First-principles data

At the HSE06 level, Si2B11P [Cm] shows a computed least direct gap of 3.00 eV.

At the HSE06 level, Fe2GeO5 [No. 46] shows a computed least direct gap of 4.08 eV, a density of 3.50 g/cm³ and an energy above competing phases of 75 meV/atom.